Simulation summary

DFT-r2SCAN gives MnZn6 (Fm-3m) a PDOS(EF) of manganese 3d orbitals per eV per atom of Mn of 0.42 and a PDOS(EF) of zinc 3d orbitals per eV per atom of Zn of 0.004.

DFT-r2SCAN gives SnIr2Ba2 (C2/c) a PDOS(EF) of barium 5d orbitals per eV per atom of Ba of 0.14, a PDOS(EF) of iridium 5d orbitals per eV per atom of Ir of 0.22, a PDOS(EF) of tin 5s orbitals per eV per atom of Sn of 0.010 and a PDOS(EF) of tin 5p orbitals per eV per atom of Sn of 0.20.

DFT-r2SCAN predicts that Ti4GaSi7 (I-4m2) has a PDOS(EF) of titanium 3d orbitals per eV per atom of Ti of 0.57, a PDOS(EF) of gallium 4s orbitals per eV per atom of Ga of 0.005, a PDOS(EF) of gallium 4p orbitals per eV per atom of Ga of 0.059 and a PDOS(EF) of silicon 3p orbitals per eV per atom of Si of 0.080.

DFT-r2SCAN predicts that InPtGe (C2/m) has a PDOS(EF) of platinum 5d orbitals per eV per atom of Pt of 0.20, a PDOS(EF) of indium 5s orbitals per eV per atom of In of 0.089, a PDOS(EF) of indium 5p orbitals per eV per atom of In of 0.25, a PDOS(EF) of germanium 4s orbitals per eV per atom of Ge of 0.051 and a PDOS(EF) of germanium 4p orbitals per eV per atom of Ge of 0.31.

DFT-r2SCAN gives Cr2SrAs2 (I4/mmm) a PDOS(EF) of strontium 4d orbitals per eV per atom of Sr of 0.13, a PDOS(EF) of chromium 3d orbitals per eV per atom of Cr of 0.80, a PDOS(EF) of arsenic 4s orbitals per eV per atom of As of 0.026 and a PDOS(EF) of arsenic 4p orbitals per eV per atom of As of 0.33.

DFT-r2SCAN gives Pd2Eu3 (R-3) a PDOS(EF) of europium 5d orbitals per eV per atom of Eu of 0.57, a PDOS(EF) of europium 4f orbitals per eV per atom of Eu of 0.40 and a PDOS(EF) of palladium 4d orbitals per eV per atom of Pd of 0.12.

DFT-r2SCAN predicts that Ti4InAlN2 (P-6m2) has a PDOS(EF) of titanium 3d orbitals per eV per atom of Ti of 0.83, a PDOS(EF) of indium 5s orbitals per eV per atom of In of 0.008, a PDOS(EF) of indium 5p orbitals per eV per atom of In of 0.12, a PDOS(EF) of aluminum 3p orbitals per eV per atom of Al of 0.15 and a PDOS(EF) of nitrogen 2p orbitals per eV per atom of N of 0.040.

DFT-r2SCAN gives V5Ge3 (P63/mcm) a PDOS(EF) of vanadium 3d orbitals per eV per atom of V of 1.01, a PDOS(EF) of germanium 4s orbitals per eV per atom of Ge of 0.011 and a PDOS(EF) of germanium 4p orbitals per eV per atom of Ge of 0.067.